First-principles data

[DFT-HSE06] SmBiW2O9 (space group Pnma), at the r2SCAN geometry (remark: 4f levels left out): calculated min. direct gap = 4.52 eV
[HLE17] NaIn(TeO3)2 (space group Pbca), at the r2SCAN geometry: calculated min. direct gap = 3.78 eV
[HSE06+D3] Na2Zn3(SeO3)4 (space group C2/c): calculated min. direct gap = 5.35 eV
[HSE06+D3] K2AgIn3Se6 (space group C2/c): calculated min. direct gap = 2.18 eV